Si3H8 adsorbed on Si-terminated tetragonal MoSi2(112) precovered with 3.6 (Cp) per nm², A = 1.65 nm² / rev-vdW-DF2 (remark: this method missed its lab check on clean surfaces; the search may have missed a lower arrangement of the layer) / energy of adsorption (negative = exothermic): -0.41 eV
SiI3OCH3 adsorbed on Si-terminated ZrSi2(021) (c < a < b) / rev-vdW-DF2 (remark: this method missed its lab check) / energy of adsorption (negative = exothermic): -0.87 eV / formation energy with gas-phase CH4, H2O, SiH4, HI and H2 molecules as reference: -2.63 eV
CO2 adsorbed on Ru/Si-terminated CsCl-type RuSi(110) precovered with 6.2 CO per nm², 0.97 nm² cell / optB88-vdW//rev-vdW-DF2 (remark: the same calculation in rev-vdW-DF2 missed its lab check on clean surfaces) / energy of adsorption (negative = exothermic): -0.28 eV / change in adsorption energy relative to the clean surface (positive = weaker binding): -0.07 eV
adsorbed Si2Cl6 on Si-terminated Mo3Si(110) carrying 5.9 pre-adsorbed Br per nm², A = 1.35 nm² / r²SCAN+rVV10//rev-vdW-DF2 (remark: the same calculation in rev-vdW-DF2 missed its lab check on clean surfaces) / energy of adsorption (negative = exothermic): -0.47 eV
MeOH adsorbed on bare WC(0001), ending in W, coverage 1.14 per nm², intact / rev-vdW-DF2 (remark: the same calculation in r2SCAN+rVV10 missed its lab check) / adsorption energy, defined as E(adsorbate/surface) − E(surface) − E(free adsorbate): -0.91 eV
Ru(dmbd)(CO)3 adsorbed on Ru(0001) precovered with 3.8 CO per nm², 1.59 nm² cell, dmbd: 2,3-dimethylbutadiene / optB88-vdW//rev-vdW-DF2 (remark: the same calculation in rev-vdW-DF2 missed its lab check on clean surfaces; a ligand is bound by another atom than usual; an adsorbed state may be short-lived) / energy of adsorption (negative = exothermic): -3.62 eV
N2 adsorbed on the Ir(111) surface precovered with 2.9 × 10^14 PF3/cm², A = 1.03 nm² / optB88-vdW//rev-vdW-DF2 (remark: the same calculation in rev-vdW-DF2 missed its lab check on clean surfaces) / energy of adsorption (negative = exothermic): -0.63 eV / change in adsorption energy relative to the clean surface (positive = weaker binding): -0.03 eV
CH3CHNCH3 on Al/Cu-terminated θ-CuAl2(101) / RPBE//rev-vdW-DF2 (remark: the same calculation in rev-vdW-DF2 missed its lab check) / energy of adsorption (negative = exothermic): -0.28 eV / formation energy relative to CH4(g), NH3(g) and H2(g): 3.53 eV
Al(N(CH3)2)2(Me-amd) adsorbed on Al-terminated Ni2Al3(10-11), Me-amd: N,N'-dimethylacetamidinate / rev-vdW-DF2 (remark: this method missed its lab check) / energy of adsorption (negative = exothermic): -3.20 eV / formation energy taking Al(s), CH4(g), NH3(g) and H2(g) as the reference states: 3.51 eV
SiH4 adsorbed on Si-terminated CoSi2(111) with 2.7 Cp groups per nm² adsorbed beforehand, A = 1.49 nm² / optB88-vdW//rev-vdW-DF2 (remark: the same calculation in rev-vdW-DF2 missed its lab check on clean surfaces; the search may have missed a lower arrangement of the layer) / energy of adsorption (negative = exothermic): -0.32 eV
Al(CH3CH(CH2)CH3)3 adsorbed on Al/Sc-terminated Al3Sc(111) precovered with 5.4 I per nm², A = 2.03 nm² / rev-vdW-DF2 (remark: this method missed its lab check on clean surfaces) / energy of adsorption (negative = exothermic): -0.78 eV
adsorbed TaI5 on the aluminum-terminated (110) surface of Al3Ta already bearing 3.6 CH3CH(CH2)CH3 per square nanometer, A = 1.4 nm² / rev-vdW-DF2 (remark: this method missed its lab check on clean surfaces; the layer rearranges into a higher form than its reference, and a lower one may exist) / energy of adsorption (negative = exothermic): -0.57 eV
N2 adsorbed on the Mo(110) surface precovered with 10.7 × 10^14 CO/cm², A = 1.12 nm² / rev-vdW-DF2 (remark: this method missed its lab check on clean surfaces; the layer rearranges into a higher form than its reference, and a lower one may exist) / energy of adsorption (negative = exothermic): -0.18 eV / change in adsorption energy relative to the clean surface (positive = weaker binding): 1.43 eV
SiH2Cl2 adsorbed on Ni-terminated δ-Ni2Si(100) (axes b < a < c) precovered with 22.9 Ni per nm², A = 1.05 nm² / RPBE//rev-vdW-DF2 (remark: the same calculation in rev-vdW-DF2 missed its lab check on clean surfaces; an adsorbed state may be short-lived; it may split as it lands) / energy of adsorption (negative = exothermic): -0.03 eV
N2 adsorbed on bare bixbyite In2O3(111), coverage 0.56 per nm², intact / RPBE-D3//r²SCAN+rVV10 / adsorption energy, defined as E(adsorbate/surface) − E(surface) − E(free adsorbate): -0.18 eV
aniline adsorbed on α-cristobalite SiO2(101) with 4.9 OCH3 per nm², adsorbed as the whole molecule, 0.61 per square nanometre / r²SCAN+rVV10 (remark: not checked against measurements; at best metastable, as a reacted form is lower in r2SCAN+rVV10) / adsorption energy, defined as E(adsorbate/surface) − E(surface) − E(free adsorbate): -0.64 eV
Ni(dmap)2 adsorbed on Ni/Si-terminated NiSi(111) precovered with 3.9 I per nm², 1.54 nm² cell, dmap: 1-dimethylamino-2-propoxide / rev-vdW-DF2 (remark: this method missed its lab check on clean surfaces) / energy of adsorption (negative = exothermic): -3.87 eV
CoCp(CO)2 adsorbed on bare Ta(110), adsorbed as the whole molecule, 0.81 per square nanometre / rev-vdW-DF2 (remark: the same calculation in r2SCAN+rVV10 missed its lab check) / adsorption energy, defined as E(adsorbate/surface) − E(surface) − E(free adsorbate): -5.82 eV
TiCl4 adsorbed on Al-terminated Al3Ti(110) precovered with 10.0 Cl per nm², 1.4 nm² cell / optB88-vdW//rev-vdW-DF2 (remark: the same calculation in rev-vdW-DF2 missed its lab check on clean surfaces; the surface itself rearranges; an adsorbed state may be short-lived; the layer has a lower arrangement that the search missed; may include a further rebuilding of the surface) / energy of adsorption (negative = exothermic): -0.55 eV
PH3 on the bare rhenium (0001) surface, adsorbed as the whole molecule, 0.95 per square nanometre / vdW-DF2 (remark: the same calculation in r2SCAN+rVV10 missed its lab check; at best metastable, as a reacted form is lower in r2SCAN+rVV10) / adsorption energy, defined as E(adsorbate/surface) − E(surface) − E(free adsorbate): -0.99 eV
MeOH adsorbed on bare InAs(110), coverage 0.64 per nm², intact / ωB97M-V//r²SCAN+rVV10 (remark: the same calculation in r2SCAN+rVV10 missed its lab check) / adsorption energy, defined as E(adsorbate/surface) − E(surface) − E(free adsorbate): -0.93 eV
N2 on the mixed silicon/titanium-terminated Ti5Si3 (0001) surface / optB88-vdW//rev-vdW-DF2 (remark: the same calculation in rev-vdW-DF2 missed its lab check; the program warned about an electronic state) / energy of adsorption (negative = exothermic): -2.37 eV / formation energy relative to NH3(g) and H2(g): -0.83 eV
MeOH adsorbed on bare monoclinic ZrO2(001), adsorbed as the whole molecule, 0.93 per square nanometre / HSE06-D3//r²SCAN+rVV10 (remark: the surface is metastable, as it has a lower form; at best metastable, as a reacted form is lower in r2SCAN+rVV10) / adsorption energy, defined as E(adsorbate/surface) − E(surface) − E(free adsorbate): -1.61 eV
pyridine adsorbed on bare Au(111), coverage 0.86 per nm², intact / rev-vdW-DF2 (remark: the same calculation in r2SCAN+rVV10 missed its lab check; the real surface's reconstruction is left out) / adsorption energy, defined as E(adsorbate/surface) − E(surface) − E(free adsorbate): -0.74 eV